* SrCaGe (P-62m): HSE (remark: doubtful: the gap is so narrow that the bands may be inverted) me* 0.07 m₀
* CsHg₂GaTe₄ (I222): rMS-RPBEl me* 0.27 m₀
* Al6P5Sb (C2): r2SCAN+D3(BJ) me* 0.30 m₀
* ordered Ga₀.₈Al₀.₂Sb (I-4): HISS me* 0.15 m₀
* BaSrCa₄P₄ (C2/m): LDA (remark: doubtful) me* 0.60 m₀
* Sn4GeS5Se5 (Cm): r2SCAN+rVV10 me* 0.43 m₀
* FrLuS₂ (P6₃/mmc): r²SCAN me* 0.44 m₀
* Mg₃Cd₃SSe₅ (Cm): GGA-PBEsol me* 0.15 m₀